Simulation summary

Formula	Space group	Case	Method	Remark	Result
Ag2Cs2Si3C	Pmm2	-	PBEsol	-	average electron effective mass 0.37 m_e
montroydite (HgO)	Pnma	(001) biaxial strain, ε = +1%	HSE06+D3	-	maximum first-shell Hg–neighbour separation r_max 2.031 Å; strain perpendicular to the (001) plane -0.948 %
HfZr2S2Se4	P3m1	+1.5% biaxial strain in the (0001) plane	PET-OMAD-S+D3(BJ) (machine-learned potential)	-	E(ε) − E(0) 4.030 meV per atom; ⟨σ∥⟩ (tension positive) 1.919 GPa
PdPtAuCu2	Cm	at 2.5 GPa	HSE06	-	calculated band gap 0.00 eV
KB2BiO6	R-3	lattice parameters set to KB2SbO6 values	r2SCAN	-	⟨dNN⟩ 1.564 Å; mean distance between the bismuth site and the 6 closest atoms 2.085 Å
In3P2As	C222	-	TASK	-	harmonic average of the effective mass of holes over crystal directions 0.173 m_e
AgTaSe3	Cmcm	-	PBEsol	-	elastic Debye temperature θD 243.9 K
Ga3Pt3Zr2Hf	Amm2	-	r2SCAN	-	lowest zone-centre optic mode frequency (negative when imaginary) 91.81 1/cm
InGaAsSb	P4mm	-0.75% biaxial strain in the (001) plane	SevenNet-0 (machine-learned potential)	-	E(ε) − E(0) 0.248 meV per atom; ⟨σ∥⟩ (tension positive) -0.155 GPa
TiTa3C2P2	P3m1	on the lattice of TiV3C2P2	r2SCAN	-	electron-phonon resistivity at 300 K 9.3 micro-ohm cm
InAgCa2	P4/mmm	-	r2SCAN-L	-	calculated band gap 0.00 eV
GaAlBP3	P3m1	at 4 GPa	r2SCAN	without LO-TO splitting	ω_max(Γ) 731 1/cm
SnZnCu2Se3Te	Cm	(001) biaxial strain, ε = +2.4%	r2SCAN	-	electronic DOS in a window of about ±0.2 eV centered on the Fermi energy 0.051 states/eV per atom; E(ε) − E(0) 5.885 meV per atom; ⟨σ∥⟩ (tension positive) 1.567 GPa
InCsS2	I-4m2	-	LDA	doubtful	harmonic average of the effective mass of holes over crystal directions 1.188 m_e
PdLaTe	P-6m2	-	rev-vdW-DF2	-	lowest zone-centre optic mode frequency (negative when imaginary) 25.31 1/cm
D022 Pd3Ta	-	-	PET-MAD-S 1.6 (machine-learned potential)	without LO-TO splitting	ω_max(Γ) 212 1/cm